2H-molybdenum disulfide, palladium substitutional on molybdenum, site fraction 1/18
functional: rev-vdW-DF2
substitutional energy: 4.81 eV

silver vanadium telluride (Ag3VTe4) (space group Pmn21, no. 31), molybdenum substitutional on vanadium, site fraction 1/4
functional: r2SCAN
substitutional energy: 1.08 eV

intermetallic MnFe9CoPt (space group P4mm, no. 99), neutral vacancy on the iron sublattice (site 3 of 6), calculated in a cell of 24 atoms
functional: r2SCAN
average outward displacement of the defect's nearest neighbors: -0.050 Å
max. displacement of host atoms: 0.285 Å

scandium zirconium oxide (Sc3ZrO6) (space group P21/m, no. 11), neutral vacancy on the oxygen sublattice (site 4 of 6), 40-atom host supercell, chemical potentials taken from the elemental phases
functional: LDA
remark: doubtful: it includes the strain energy of another functional's geometry
formation energy: 6.55 eV

CaFAt (space group P4/nmm, no. 129), 2D sheet, 2 layers thick
functional: r2SCAN+D4
E_vac − E_CBM: 2.18 eV

intermetallic HfZn8 (space group I4/mmm, no. 139)
functional: PBEsol
DOS near E_F (about ±0.2 eV): 0.332 states/eV per atom
Hill shear modulus: 31.84 GPa
E_VRH: 86.57 GPa
C11: 122.7 GPa
C12: 110.5 GPa
C13: 74.63 GPa

rocksalt niobium carbide, chlorine substitutional on carbon, site fraction 1/16
functional: PET-MAD-S 1.6 (machine-learned potential)
substitutional energy: 1.05 eV

Pt4Sn (space group I4/m)
functional: HSE06
remark: doubtful: it includes the strain energy of another functional's geometry
ΔE_f: -0.34 eV/atom